1. aqueous [Cu(SO4)(OH)(H2O)3]⁻, square pyramidal, doublet, ligand bound by 1 sulfuryl O; ligand, in any protonation state: sulfate: ωB97M-V/SMD//B3LYP-D4 with no outer waters Wiberg bond order from Cu to the ligand's sulfuryl O 0.20, Cu-OH bond order (Wiberg) 0.35, lowest Cu–O(H2O) WBI 0.06, max. WBI(Cu–OH2) 0.16
2. aqueous [Cu(CH3O3S)(H2O)5]⁺ ion, octahedral, doublet, ligand bound by 1 sulfuryl O; ligand, in any protonation state: methanesulfonate: ωB97M-V/SMD//B3LYP-D4 with no outer waters Wiberg bond order from Cu to the ligand's sulfuryl O 0.20, lowest Cu–O(H2O) WBI 0.07, max. WBI(Cu–OH2) 0.19